DFT results

Li4Si2SeS5 (Cm) was studied in PET-OMAD-S (machine-learned potential), where its incompressibility equals 36 GPa.
CuNi5Sb2 (I4/mmm) was studied in MACE-MPA-0 (machine-learned potential), where its incompressibility equals 149 GPa.
Zn4HgSTe4 (Imm2, No. 44) was studied in MACE-MPA-0 (machine-learned potential), where its incompressibility equals 45 GPa.
gadolinium scandium oxide (GdScO3) (P2_1/m, No. 11) was studied in rigid-ion Morse (force field), where its incompressibility equals 84 GPa.